Calculated properties

1. pair of neutral Y and Cd atoms in vacuum, lowest electronic state found, relative to the separate atoms: scalar-relativistic ωB97M-V (remark: not checked against measurements) interaction potential at an internuclear distance of 1.3 Å 63.00 eV, interaction potential at an internuclear distance of 1.4 Å 43.38 eV, interaction potential at an internuclear distance of 1.5 Å 30.22 eV, interaction potential at an internuclear distance of 1.6 Å 21.23 eV, interaction potential at an internuclear distance of 1.8 Å 10.77 eV, interaction potential at an internuclear distance of 2 Å 5.581 eV
2. amorphous mixed oxide of indium, gallium and zinc in the atomic proportions 1:3:2, O atom (bonded to 3 Ga at 1.85 to 1.96 Å), defect-free, quenched sample 4: r²SCAN with semicore states (remark: such values missed their lab check; a learned potential made the glass) NQCC C_Q for ¹⁷O 5.69 MHz
3. a free-standing (-111) film of 2 cation layers cut from monoclinic (P21/c) HfO2, bare: r²SCAN+rVV10 (remark: not checked against measurements) average bond length d$_{avg}$ in cation layer 1 from the surface (mean of both sides of the slab) 2.107 angstrom
4. V_OH defect (one H inside an O vacancy) in a-In-Ga-Zn-O with In:Ga:Zn = 1:1:4, mean over 3 sites with 1 Ga + 2 Zn around the site: hybrid DFT (HSE06) (remark: a learned potential made the glass; not checked against measurements; the RPA puts such levels lower in energy; some of its traps are shallow in r2SCAN, and may ionise in a larger cell) (-1/+1) CTL below the CBM -0.59 eV, energy of the conduction band minimum relative to the (+1/-1) transition level, after any downhill hop at each charge -0.69 eV
5. amorphous mixed oxide of indium, gallium and zinc in the atomic proportions 4:2:3, Zn atom (bonded to 4 O; to 5 O without the defect; 2.27 Å from the defect) at an O vacancy (charge 0; the missing O was bonded to 3 In and 1 Zn; nearest metals In at 1.9 Å, In at 2.2 Å, Zn at 2.3 Å, In at 2.3 Å and Zn at 3.2 Å): LAK on r²SCAN geometries (remark: such values missed their lab check; a learned potential made the glass; it may ionize in a larger cell) nuclear quadrupole coupling constant C_Q of ⁶⁷Zn -24.6 MHz
6. gaseous WF5(OH)⁺, doublet, cation of: pentafluoro(hydroxo)tungsten: ωB97X-D3(BJ) zero-point vibrational energy 0.664 eV, lowest harmonic vibrational frequency 118 1/cm, max. harmonic vib. freq. 3609 1/cm
7. gaseous RhH(CO), name: carbonylhydridorhodium: binary-encounter-Bethe (BEB) theory on Hartree-Fock orbitals with an ωB97M-V threshold (remark: not checked against measurements; Hartree-Fock's electronic state may differ from DFT's) total electron ionization (EI) cross-section maximum 9.18 Å², position of the maximum in the electron ionisation cross-section 82 eV
8. transition state of the gas-phase reaction Hf(CH3)2Cp2 + HOSiH2OSiH2OH → Hf(OSiH2OSiH2OH)(CH3)Cp2 + CH4, singlet path; second reactant: a molecular model of a pair of neighbouring silanols; surface modeled: silica: ωB97X-D3(BJ) bond-forming H···C distance 1.55 angstrom, Mayer bond order of the incipient H···C bond 0.29
9. a-Si$_3$N$_4$ with an areal density of 4.3 per nm² for NH$_2$ and 4.3 per nm² for NH, reaction NH2* + EtOH → OEt* + NH3 (EtOH = ethanol), 1.16 nm² cell: r²SCAN+rVV10 (remark: this method missed its lab check on barriers; its edge-sharing tetrahedra may be unusually reactive; one patch of a glass that a learned potential made; the slab has a lower form) activation energy E$_a$ referenced to the adsorbed state 1.58 eV, transition-state energy relative to the separated reactants 0.70 eV
10. YPd2Ga (Pnma), r2SCAN structure, axes c < b < a: r²SCAN + Boltzmann transport with a constant relaxation time (remark: this method missed its lab check on Hall coefficients for a constant mean free path) low-field Hall coefficient R$_0$ for H ∥ a at T = 295 K 0.885 ×10⁻¹⁰ m³/C, low-field Hall coefficient R$_0$ for H ∥ b at T = 295 K 2.44 ×10⁻¹⁰ m³/C, low-field ordinary Hall coefficient R$_H$ at 295 K for B ∥ c 2.68 ×10⁻¹⁰ m³/C, low-field ordinary Hall constant at 295 K, averaged over field directions (positive if hole-like) 2.00 ×10⁻¹⁰ m³/C
11. CH$_3$C(O)O* → CH$_2$C(O)O* + H* on Co(0001): r²SCAN+rVV10//rev-vdW-DF2 (remark: the same calculation in rev-vdW-DF2 missed its lab check) activation barrier relative to the adsorbed reactant 1.14 eV
12. a-SiO$_2$ with OH:Si = 1:6 (Si$_{36}$O$_{75}$H$_6$ cell), reaction Si-OH + H2 → Si-H + H2O of one molecule with one Si-OH bond, at one 1.61 Å bond picked as typical, with the attacked Si bonded to 4 O, and the leaving O to 1 H and 1 Si at an angle of 127° to the bond, with the molecule beside it, before it reacts: r²SCAN+rVV10 (remark: the glass is a bond-switching model) Si(attacked)–O(leaving) distance 1.61 angstrom, Si–H attack distance (target atom to the attacking atom of the molecule) 3.98 angstrom, r(attacking H···transferred H) 0.75 angstrom, r(leaving O···transferred H) 3.32 angstrom